Computed values

* KFe2(PO4)2 [P21/c]: r2SCAN+U average atomic basin volume of potassium from Bader analysis 20.1 Å³, average atomic basin volume of iron from Bader analysis 9.2 Å³, average atomic basin volume of phosphorus from Bader analysis 2.8 Å³, average atomic basin volume of oxygen from Bader analysis 15.0 Å³
* Sc3Fe [Cmcm]: r²SCAN average atomic basin volume of scandium from Bader analysis 15.9 Å³, average atomic basin volume of iron from Bader analysis 32.3 Å³
* Hg3TeSe2 [Cc]: r2SCAN+rVV10 average atomic basin volume of mercury from Bader analysis 28.2 Å³, average atomic basin volume of tellurium from Bader analysis 38.4 Å³, average atomic basin volume of selenium from Bader analysis 31.0 Å³
* SrSiTeO6 [P312]: r²SCAN average atomic basin volume of strontium from Bader analysis 17.5 Å³, average atomic basin volume of silicon from Bader analysis 2.6 Å³, average atomic basin volume of tellurium from Bader analysis 8.6 Å³, average atomic basin volume of oxygen from Bader analysis 14.5 Å³
* MgBi2 [C2/m]: r2SCAN+rVV10 average atomic basin volume of magnesium from Bader analysis 8.0 Å³, average atomic basin volume of bismuth from Bader analysis 38.9 Å³
* LiNi4Cd [F-43m]: r²SCAN average atomic basin volume of lithium from Bader analysis 3.3 Å³, average atomic basin volume of nickel from Bader analysis 13.8 Å³, average atomic basin volume of cadmium from Bader analysis 17.3 Å³
* Ba2InTeSe5 [Cmc21]: r2SCAN+rVV10 average atomic basin volume of barium from Bader analysis 27.3 Å³, average atomic basin volume of indium from Bader analysis 20.4 Å³, average atomic basin volume of tellurium from Bader analysis 26.3 Å³, average atomic basin volume of selenium from Bader analysis 34.5 Å³
* Ni3Pd2Pt6 [P-1]: r²SCAN average atomic basin volume of nickel from Bader analysis 10.4 Å³, average atomic basin volume of palladium from Bader analysis 14.1 Å³, average atomic basin volume of platinum from Bader analysis 16.1 Å³
* K3SbSeS3 [R3c]: r2SCAN+rVV10 average atomic basin volume of potassium from Bader analysis 21.7 Å³, average atomic basin volume of antimony from Bader analysis 19.5 Å³, average atomic basin volume of selenium from Bader analysis 40.1 Å³, average atomic basin volume of sulfur from Bader analysis 36.3 Å³
* 8-MnP4 [C2/c]: r²SCAN average atomic basin volume of manganese from Bader analysis 9.9 Å³, average atomic basin volume of phosphorus from Bader analysis 15.6 Å³
* Rh5Ga4Al [P4/mmm]: r²SCAN average atomic basin volume of rhodium from Bader analysis 17.3 Å³, average atomic basin volume of gallium from Bader analysis 10.8 Å³, average atomic basin volume of aluminum from Bader analysis 5.1 Å³
* Ba3MnTi2O9 [P-3m1]: r2SCAN+U average atomic basin volume of barium from Bader analysis 19.8 Å³, average atomic basin volume of manganese from Bader analysis 6.9 Å³, average atomic basin volume of titanium from Bader analysis 7.0 Å³, average atomic basin volume of oxygen from Bader analysis 11.9 Å³
* Nb4SiC2S [P-6m2]: r²SCAN average atomic basin volume of niobium from Bader analysis 12.5 Å³, average atomic basin volume of silicon from Bader analysis 18.9 Å³, average atomic basin volume of carbon from Bader analysis 11.6 Å³, average atomic basin volume of sulfur from Bader analysis 18.6 Å³
* K4(Se2)(SeH)2 [C2/m]: r2SCAN+rVV10 average atomic basin volume of potassium from Bader analysis 22.5 Å³, average atomic basin volume of hydrogen from Bader analysis 8.2 Å³, average atomic basin volume of selenium from Bader analysis 42.3 Å³
* C16H11BrI2Te [P-1]: r2SCAN+rVV10 average atomic basin volume of carbon from Bader analysis 11.3 Å³, average atomic basin volume of hydrogen from Bader analysis 6.8 Å³, average atomic basin volume of tellurium from Bader analysis 24.1 Å³, average atomic basin volume of iodine from Bader analysis 50.0 Å³, average atomic basin volume of bromine from Bader analysis 33.5 Å³
* MgRh3In2 [Cmmm]: r²SCAN average atomic basin volume of magnesium from Bader analysis 5.3 Å³, average atomic basin volume of rhodium from Bader analysis 20.0 Å³, average atomic basin volume of indium from Bader analysis 14.9 Å³